Calculated properties

| compound | symmetry | system | method | defect formation energy [eV] |
|---|---|---|---|---|
| Cu1 Ni3 Y2 | P6₃/mmc, hexagonal | V_{Y}×, 36 atoms per supercell, pure elements as reference | PBEsol | 0.64 |